DFT results

r²SCAN with HSE06 band edges run on CaMgB14 [Imma], Ca vacancy finished: 300 K emission peak width (FWHM) for capture of a CBM electron by the 0 charge state = 0.41 eV
r²SCAN+rVV10 run on W0.85Zr0.15S2 [R3m], random alloy finished: formation energy per atom = -0.97 eV/atom
DFT (r2SCAN) run on NbPd3Zn2 [P4/mmm], (103) surface, ending in NbPd3Zn2 over NbPd3Zn2 finished: surface energy = 1.65 J m⁻²
DFT (r2SCAN) run on tetragonal FeCuSb [P4/nmm], neutral iron vacancy, Fe-rich finished: E_form = 0.57 eV
r²SCAN with HSE06 band edges run on trigonal CsScMo2O8 [P-3m1], oxygen vacancy, site 6i at 0.17 0.83 0.35 (remark: further charges may be stable) finished: (2+/+) defect level above the top of the valence band = 2.90 eV, (2+/+) defect level below the bottom of the conduction band = 2.31 eV, (+/0) defect level above the top of the valence band = 4.36 eV, (+/0) defect level below the bottom of the conduction band = 0.85 eV
r²SCAN+rVV10 run on monoclinic Pu2NBr3 [C2/m] finished: N spin moment magnitude (with SOC) = 0.18 μB, total spin magnetic moment with spin-orbit coupling = 9.71 μB per formula unit
r²SCAN+U run on monoclinic FeP3O11(10-1) slab [C2/c], O termination above O finished: height of occupied surface states above the valence-band maximum (VBM) = 0.71 eV, directionally averaged tensile surface stress = 0.3 N/m
DFT (r2SCAN) run on rhombohedral Al4C3(0001) slab, Al termination above C finished: directionally averaged tensile surface stress = 2.6 N/m